First-principles data

Q: What does r²SCAN+SOC give for electron transport in beta-O₂Se?
A: The thermopower at 900 K for a doping level of 1e+18 cm⁻³ is -788 uV/K, the thermopower at 900 K for a doping level of 1e+19 cm⁻³ is -590 uV/K, the thermopower at 900 K for a doping level of 1e+20 cm⁻³ is -393 uV/K and the thermopower at 900 K for a doping level of 1e+21 cm⁻³ is -205 uV/K.

Q: What does HSE06+SOC give for holes in KCu2NbS4 [Ama2]?
A: The thermopower at 900 K for a doping level of 1e+18 cm⁻³ is 769 uV/K, the thermopower at 900 K for a doping level of 1e+19 cm⁻³ is 570 uV/K, the thermopower at 900 K for a doping level of 1e+20 cm⁻³ is 373 uV/K and the thermopower at 900 K for a doping level of 1e+21 cm⁻³ is 181 uV/K.

Task: estimate the HSE06+SOC result for holes in Li4NCl [R-3m].
Answer: thermopower at 900 K for a doping level of 1e+18 cm⁻³ 755 uV/K, thermopower at 900 K for a doping level of 1e+19 cm⁻³ 557 uV/K, thermopower at 900 K for a doping level of 1e+20 cm⁻³ 358 uV/K and thermopower at 900 K for a doping level of 1e+21 cm⁻³ 162 uV/K

Q: What does r²SCAN+SOC give for hole-type charge carriers in Ga₂In₆O₈Pd [#225] (remark: The undoped crystal's own electrons and holes change the coefficient by 10 μV/K or more up to 10¹⁸ per cm³ at 900 K, and the second set's often at heavier doping and lower temperature too. Those values hang on the gap, and on giving electrons and holes the same relaxation time. r2SCAN usually makes a gap too narrow. HSE06 gives these bands a gap of 1.86 eV; The holes are so heavy that they may hop rather than move in bands, which the calculation assumes)?
A: The thermopower at 900 K for a doping level of 1e+18 cm⁻³ is 679 uV/K, the thermopower at 900 K for a doping level of 1e+19 cm⁻³ is 691 uV/K, the thermopower at 900 K for a doping level of 1e+20 cm⁻³ is 495 uV/K and the thermopower at 900 K for a doping level of 1e+21 cm⁻³ is 294 uV/K.

Q: What does r²SCAN+SOC give for electron transport in BaGe [#63] (remark: The undoped crystal's own electrons and holes change the coefficient by 10 μV/K or more up to 10²¹ per cm³ at 300 K, up to 10²¹ at 600 K and up to 10²¹ at 900 K, and the second set's often at heavier doping and lower temperature too. Those values hang on the overlap, and on giving electrons and holes the same relaxation time. r2SCAN can close a real gap. HSE06 gives these bands no gap)?
A: The thermopower at 900 K for a doping level of 1e+18 cm⁻³ is -19 uV/K, the thermopower at 900 K for a doping level of 1e+19 cm⁻³ is -20 uV/K, the thermopower at 900 K for a doping level of 1e+20 cm⁻³ is -23 uV/K and the thermopower at 900 K for a doping level of 1e+21 cm⁻³ is -48 uV/K.

Task: estimate the HSE06+SOC result for holes in BaSr3Bi4O12 [P1].
Answer: thermopower at 900 K for a doping level of 1e+18 cm⁻³ 527 uV/K, thermopower at 900 K for a doping level of 1e+19 cm⁻³ 536 uV/K, thermopower at 900 K for a doping level of 1e+20 cm⁻³ 341 uV/K and thermopower at 900 K for a doping level of 1e+21 cm⁻³ 146 uV/K

Q: What does r²SCAN+SOC give for electron transport in O₈P₂SrTi [#15]?
A: The thermopower at 900 K for a doping level of 1e+18 cm⁻³ is -804 uV/K, the thermopower at 900 K for a doping level of 1e+19 cm⁻³ is -605 uV/K, the thermopower at 900 K for a doping level of 1e+20 cm⁻³ is -406 uV/K and the thermopower at 900 K for a doping level of 1e+21 cm⁻³ is -204 uV/K.

Q: What does r²SCAN+SOC give for hole-type charge carriers in MgO₄Zn₃ [#8]?
A: The thermopower at 900 K for a doping level of 1e+18 cm⁻³ is 821 uV/K, the thermopower at 900 K for a doping level of 1e+19 cm⁻³ is 623 uV/K, the thermopower at 900 K for a doping level of 1e+20 cm⁻³ is 425 uV/K and the thermopower at 900 K for a doping level of 1e+21 cm⁻³ is 234 uV/K.

Task: estimate the HSE06+SOC result for electron transport in Ba₃O₉Sc₂W [#164].
Answer: thermopower at 900 K for a doping level of 1e+18 cm⁻³ -771 uV/K, thermopower at 900 K for a doping level of 1e+19 cm⁻³ -573 uV/K, thermopower at 900 K for a doping level of 1e+20 cm⁻³ -376 uV/K and thermopower at 900 K for a doping level of 1e+21 cm⁻³ -181 uV/K

Task: estimate the r²SCAN+SOC result for electron transport in CuInO₃SSr₂ [#129].
Answer: thermopower at 900 K for a doping level of 1e+18 cm⁻³ -468 uV/K, thermopower at 900 K for a doping level of 1e+19 cm⁻³ -274 uV/K and thermopower at 900 K for a doping level of 1e+20 cm⁻³ -105 uV/K

Q: What does r²SCAN+SOC give for hole-type charge carriers in cubic antiperovskite AsMg₃N?
A: The thermopower at 900 K for a doping level of 1e+18 cm⁻³ is 650 uV/K, the thermopower at 900 K for a doping level of 1e+19 cm⁻³ is 453 uV/K, the thermopower at 900 K for a doping level of 1e+20 cm⁻³ is 266 uV/K and the thermopower at 900 K for a doping level of 1e+21 cm⁻³ is 135 uV/K.

Task: estimate the r²SCAN+SOC result for electron transport in TlC₃H₂Se [#2].
Answer: thermopower at 900 K for a doping level of 1e+18 cm⁻³ -678 uV/K, thermopower at 900 K for a doping level of 1e+19 cm⁻³ -481 uV/K, thermopower at 900 K for a doping level of 1e+20 cm⁻³ -291 uV/K and thermopower at 900 K for a doping level of 1e+21 cm⁻³ -123 uV/K

Task: estimate the HSE06+SOC result for electron transport in InS₃Sc [#11].
Answer: thermopower at 900 K for a doping level of 1e+18 cm⁻³ -735 uV/K, thermopower at 900 K for a doping level of 1e+19 cm⁻³ -536 uV/K, thermopower at 900 K for a doping level of 1e+20 cm⁻³ -340 uV/K and thermopower at 900 K for a doping level of 1e+21 cm⁻³ -154 uV/K

Task: estimate the r²SCAN+SOC result for electron transport in c-BN.
Answer: thermopower at 900 K for a doping level of 1e+18 cm⁻³ -619 uV/K, thermopower at 900 K for a doping level of 1e+19 cm⁻³ -422 uV/K, thermopower at 900 K for a doping level of 1e+20 cm⁻³ -229 uV/K and thermopower at 900 K for a doping level of 1e+21 cm⁻³ -78 uV/K

Task: estimate the HSE06+SOC result for electron transport in Ag₃Cu₃P₂S₈ [#1].
Answer: thermopower at 900 K for a doping level of 1e+18 cm⁻³ -521 uV/K, thermopower at 900 K for a doping level of 1e+19 cm⁻³ -329 uV/K, thermopower at 900 K for a doping level of 1e+20 cm⁻³ -180 uV/K and thermopower at 900 K for a doping level of 1e+21 cm⁻³ -105 uV/K

Task: estimate the r²SCAN+SOC result for hole-type charge carriers in Al₂O₆Sr₃ [#139].
Answer: thermopower at 900 K for a doping level of 1e+18 cm⁻³ 696 uV/K, thermopower at 900 K for a doping level of 1e+19 cm⁻³ 498 uV/K, thermopower at 900 K for a doping level of 1e+20 cm⁻³ 303 uV/K and thermopower at 900 K for a doping level of 1e+21 cm⁻³ 128 uV/K